DFT results

OH-terminated m-ZrO$_2$($\bar{1}$11) (4.5 bridging OH nm⁻²), surface Zr atom (bonded to 6 O, and to Cl of the adsorbate; 1.6 Å below the adsorbate-free surface's top heavy atom) beside reacted Cl2 (split into Cl (on Zr) and ClHO (with OH from the slab, on Zr)), θ = 0.75 nm⁻² | HSE06 ΔSCF on r²SCAN+rVV10 geometries (remark: its lab check passed, but had no case like this; its calibration, in a metal, may not carry over; other products may be lower; less sure for a transition metal in a compound) | core-level Zr 3d5/2 binding energy (from the vacuum level of the adsorbate-free surface, calibrated to one measured line) 185.83 eV